First-principles data

Compound  Space group  Case  Functional  Remark  Result
monoclinic HfO2  P21/c, No. 14  complex formed by a Ti atom occupying a Hf lattice site and a F atom occupying an O lattice site (Ti(Hf)–F(O)), 3-fold Hf-coordinated O site, mean distance 2.08 Å, total magnetic moment 0 μB for q = +1 and 1 μB for q = 0, metastable configuration for q = 0  HISS  such barriers missed their lab check, and real ones can be far lower  ΔEb for electron capture, q = +1 (classical, from potential energy curves along the configuration coordinate) 0.70 eV; nonradiative electron capture barrier in the Marcus approximation, charge state +1 before capture 0.73 eV
rutile SnO2  P42/mnm, No. 136  Zn atom occupying a Sn lattice site (Zn(Sn)), total spin moment of 1 μB in the -1 charge state and 0 μB in the -2 charge state  DD-r2SCAN  the carrier changes its orbital on the way; from an extrapolated curve; such barriers missed their lab check, and real ones can be far lower  classical thermal barrier for hole capture from the 1D configuration-coordinate model, starting charge state -2 0.09 eV
4H-SiC  -  complex formed by a vacancy on the C sublattice and an O atom occupying a C lattice site (V(C)–O(C)), on a hexagonal C lattice site and a quasi-cubic C lattice site, respectively, total spin moment 0 μB in the +2 charge state and 1 μB in the +1 charge state  HSE06  from an extrapolated curve; such barriers missed their lab check, and real ones can be far lower  ΔEb for electron capture, q = +2 (classical, from potential energy curves along the configuration coordinate) 0.70 eV
zinc-blende ZnS  -  Cr atom occupying a Zn lattice site (Cr(Zn)), total spin moment of 4 μB in the 0 charge state and 5 μB in the -1 charge state  r2SCAN  the carrier changes its orbital on the way; such barriers missed their lab check, and real ones can be far lower  ΔEb for electron capture, q = 0 (classical, from potential energy curves along the configuration coordinate) 0.10 eV; nonradiative electron capture barrier in the Marcus approximation, charge state 0 before capture 0.11 eV
wurtzite GaN  -  complex formed by a Zn atom occupying a Ga lattice site and an In atom occupying a Ga lattice site (Zn(Ga)–In(Ga)), total spin moment of 1 μB in the 0 charge state and 0 μB in the -1 charge state  HSE06  from an extrapolated curve; such barriers missed their lab check, and real ones can be far lower  classical thermal barrier for hole capture from the 1D configuration-coordinate model, starting charge state -1 0.01 eV; Eb (Marcus), hole capture, q = -1 0.00 eV
zinc-blende GaP  F-43m  Re on Ga's site, net spin 1 μB at charge +1 and 0 μB at charge 0  HISS  from an extrapolated curve; such barriers missed their lab check, and real ones can be far lower  classical thermal barrier for hole capture from the 1D configuration-coordinate model, starting charge state 0 0.50 eV
B4 ZnO  -  Te atom occupying an O lattice site (Te(O)), total spin moment of 0 μB in the +6 charge state and 1 μB in the +5 charge state  HSE06  the same atoms are lower as another defect; it has rearranged away from the named sites; one charge is never the lowest (negative U); an unsure charge correction; one vibration describes it poorly; from an extrapolated curve; such barriers missed their lab check, and real ones can be far lower  ΔEb for electron capture, q = +6 (classical, from potential energy curves along the configuration coordinate) 0.24 eV; nonradiative electron capture barrier in the Marcus approximation, charge state +6 before capture 0.09 eV; Eb (Marcus), hole capture, q = +5 0.14 eV
rutile (TiO2)  -  vacancy on the Ti sublattice (V(Ti)), net magnetization 0 μB (q = -2), 1 μB (q = -3), metastable geometry for q = -3  DD-r2SCAN  one charge is never the lowest (negative U); depends on the cell's size; the host also self-traps holes; such barriers missed their lab check, and real ones can be far lower  classical thermal barrier for hole capture from the 1D configuration-coordinate model, starting charge state -3 1.32 eV; Eb (Marcus), hole capture, q = -3 2.11 eV
orthorhombic Si2N2O  Cmc21, No. 36  Bi atom occupying a Si lattice site (Bi(Si)), total spin moment of 0 μB in the -1 charge state and 1 μB in the -2 charge state  HISS  it has rearranged away from the named sites; one charge is never the lowest (negative U); such barriers missed their lab check, and real ones can be far lower  ΔEb for electron capture, q = -1 (classical, from potential energy curves along the configuration coordinate) 0.07 eV; nonradiative electron capture barrier in the Marcus approximation, charge state -1 before capture 0.06 eV
beta-Si3N4  P63/m, No. 176  complex formed by a P atom occupying a Si lattice site and a P atom occupying a Si lattice site (P(Si)–P(Si)), total spin moment of 1 μB in the -1 charge state and 0 μB in the -2 charge state  DD-r2SCAN  it has rearranged away from the named sites; one charge is never the lowest (negative U); such barriers missed their lab check, and real ones can be far lower  ΔEb for electron capture, q = -1 (classical, from potential energy curves along the configuration coordinate) 0.13 eV; nonradiative electron capture barrier in the Marcus approximation, charge state -1 before capture 0.08 eV; Eb (Marcus), hole capture, q = -2 2.33 eV
alpha-Al2O3  R-3c, No. 167  interstitial Ni (Ni(i)), total spin moment of 1 μB in the +1 charge state and 0 μB in the 0 charge state  HISS  one vibration describes it poorly; such barriers missed their lab check, and real ones can be far lower  ΔEb for electron capture, q = +1 (classical, from potential energy curves along the configuration coordinate) 0.02 eV; nonradiative electron capture barrier in the Marcus approximation, charge state +1 before capture 0.00 eV
zinc-blende InP  -  As atom occupying an In lattice site (As(In)), total spin moment of 0 μB in the +2 charge state and 1 μB in the +1 charge state  HISS  from an extrapolated curve; such barriers missed their lab check, and real ones can be far lower  ΔEb for electron capture, q = +2 (classical, from potential energy curves along the configuration coordinate) 0.33 eV
ZrHfO4  Pc, No. 7  Ge atom occupying a Hf lattice site (Ge(Hf)), total spin moment of 1 μB in the -1 charge state and 0 μB in the -2 charge state  HSE06  one charge is never the lowest (negative U); such barriers missed their lab check, and real ones can be far lower  ΔEb for electron capture, q = -1 (classical, from potential energy curves along the configuration coordinate) 0.15 eV; nonradiative electron capture barrier in the Marcus approximation, charge state -1 before capture 0.11 eV
monoclinic ZrO2  P21/c, No. 14  Sr atom occupying a Zr lattice site (Sr(Zr)), total spin moment of 1 μB in the +1 charge state and 0 μB in the 0 charge state  DD-r2SCAN  the same atoms are lower as another defect; the host also self-traps holes; from an extrapolated curve; such barriers missed their lab check, and real ones can be far lower  classical thermal barrier for hole capture from the 1D configuration-coordinate model, starting charge state 0 0.01 eV; Eb (Marcus), hole capture, q = 0 0.01 eV
InGaZnO4  P2/m  Al on Zn's site next to interstitial O, with its cations ordered, net spin 0 μB at charge +1 and 1 μB at charge 0, in a metastable form at charge +1  r2SCAN  a lower electronic state was found; one charge is never the lowest (negative U); one vibration describes it poorly; such barriers missed their lab check, and real ones can be far lower  classical thermal barrier for hole capture from the 1D configuration-coordinate model, starting charge state 0 0.35 eV
alpha-quartz SiO2  -  complex formed by a Ge atom occupying a Si lattice site and a B atom occupying a Si lattice site (Ge(Si)–B(Si)), net magnetization 1 μB (q = -2), 0 μB (q = -3), metastable geometry for q = -3  r2SCAN  one charge is never the lowest (negative U); the pair isn't bound at some charges; an unsure charge correction; one vibration describes it poorly; such barriers missed their lab check, and real ones can be far lower  ΔEb for electron capture, q = -2 (classical, from potential energy curves along the configuration coordinate) 0.60 eV; nonradiative electron capture barrier in the Marcus approximation, charge state -2 before capture 0.31 eV; Eb (Marcus), hole capture, q = -3 2.20 eV
beta-Ga2O3  C2/m, No. 12  complex formed by a vacancy on the O sublattice and an Al atom occupying a Ga lattice site (V(O)–Al(Ga)), O site with 3 Ga neighbours at a mean 1.91 Å and Ga site with 6 O neighbours at a mean 2.00 Å, magnetic moment 1 μ_B at q = +1 and 0 μ_B at q = 0, metastable configuration at q = 0  HISS  one charge is never the lowest (negative U); the pair isn't bound at some charges; one vibration describes it poorly; the host also self-traps holes; such barriers missed their lab check, and real ones can be far lower  classical thermal barrier for hole capture from the 1D configuration-coordinate model, starting charge state 0 0.42 eV; Eb (Marcus), hole capture, q = 0 0.39 eV
MgO  Fm-3m  Sn on Mg's site, net spin 1 μB at charge +1 and 0 μB at charge 0  r2SCAN  one charge is never the lowest (negative U); such barriers missed their lab check, and real ones can be far lower  ΔEb for electron capture, q = +1 (classical, from potential energy curves along the configuration coordinate) 0.15 eV; nonradiative electron capture barrier in the Marcus approximation, charge state +1 before capture 0.12 eV; classical thermal barrier for hole capture from the 1D configuration-coordinate model, starting charge state 0 1.17 eV; Eb (Marcus), hole capture, q = 0 0.99 eV
cubic C  Fd-3m, No. 227  nitrogen–vacancy centre (V(C)–N(C)), total spin moment of 2 μB in the -1 charge state and 1 μB in the -2 charge state  DD-r2SCAN  from an extrapolated curve; such barriers missed their lab check, and real ones can be far lower  ΔEb for electron capture, q = -1 (classical, from potential energy curves along the configuration coordinate) 0.32 eV
hexagonal La2O3  -  Ge atom occupying a La lattice site (Ge(La)), total spin moment of 0 μB in the +1 charge state and 1 μB in the 0 charge state  HISS  one charge is never the lowest (negative U); the carrier changes its orbital on the way; from an extrapolated curve; such barriers missed their lab check, and real ones can be far lower  ΔEb for electron capture, q = +1 (classical, from potential energy curves along the configuration coordinate) 0.10 eV; nonradiative electron capture barrier in the Marcus approximation, charge state +1 before capture 0.11 eV
w-AlN  -  complex formed by a vacancy on the N sublattice and a Si atom occupying an Al lattice site (V(N)–Si(Al)), net magnetization 1 μB (q = -1), 0 μB (q = -2), metastable geometry for q = -2  DD-r2SCAN  one charge is never the lowest (negative U); a lower electronic state was found; such barriers missed their lab check, and real ones can be far lower  ΔEb for electron capture, q = -1 (classical, from potential energy curves along the configuration coordinate) 0.01 eV; nonradiative electron capture barrier in the Marcus approximation, charge state -1 before capture 0.01 eV
tetragonal SrTiO3  I4/mcm  Hg on Ti's site, net spin 0 μB at charge 0 and 1 μB at charge -1, in a metastable form at charge 0  HSE06  one charge is never the lowest (negative U); depends on the cell's size; may include a distortion of the host itself; such barriers missed their lab check, and real ones can be far lower  ΔEb for electron capture, q = 0 (classical, from potential energy curves along the configuration coordinate) 0.23 eV; nonradiative electron capture barrier in the Marcus approximation, charge state 0 before capture 0.32 eV; classical thermal barrier for hole capture from the 1D configuration-coordinate model, starting charge state -1 0.00 eV; Eb (Marcus), hole capture, q = -1 0.00 eV
diamond cubic Si  Fd-3m, No. 227  complex formed by substitutional Sb and substitutional C (Sb(Si)–C(Si)), total spin moment of 0 μB in the +1 charge state and 1 μB in the 0 charge state  DD-r2SCAN  the pair isn't bound at some charges; such barriers missed their lab check, and real ones can be far lower  classical thermal barrier for hole capture from the 1D configuration-coordinate model, starting charge state 0 0.08 eV
alpha-quartz GeO2  P3121, No. 152  vacancy on the Ge sublattice (V(Ge)), net magnetization 0 μB (q = 0), 1 μB (q = -1), metastable geometry for q = -1  HISS  one charge is never the lowest (negative U); such barriers missed their lab check, and real ones can be far lower  ΔEb for electron capture, q = 0 (classical, from potential energy curves along the configuration coordinate) 0.18 eV
zinc-blende AlAs  F-43m  vanadium (V, which isn't a vacancy) on Al's site, net spin 2 μB at charge 0 and 3 μB at charge -1  HISS  from an extrapolated curve; such barriers missed their lab check, and real ones can be far lower  ΔEb for electron capture, q = 0 (classical, from potential energy curves along the configuration coordinate) 0.30 eV; classical thermal barrier for hole capture from the 1D configuration-coordinate model, starting charge state -1 1.97 eV
zinc-blende GaAs  F-43m, No. 216  complex formed by a vacancy on the As sublattice and a Se atom occupying an As lattice site (V(As)–Se(As)), total spin moment of 0 μB in the +2 charge state and 1 μB in the +1 charge state  HSE06  one charge is never the lowest (negative U); the pair isn't bound at some charges; the carrier changes its orbital on the way; one vibration describes it poorly; from an extrapolated curve; such barriers missed their lab check, and real ones can be far lower  ΔEb for electron capture, q = +2 (classical, from potential energy curves along the configuration coordinate) 0.02 eV